* polar orthorhombic (Pca21) Hf0.5Zr0.5O2 with V on 12.5% of the cation sites and compensating vacancies on 3.12% of the cation sites, stress-free, one quasi-random Zr14Hf13V4O64 cell: r²SCAN+rVV10 Bader charge of V (average) 2.34 e, Bader charge of Hf (average) 2.73 e, Bader charge of Zr (average) 2.68 e, Bader charge of O (average) -1.29 e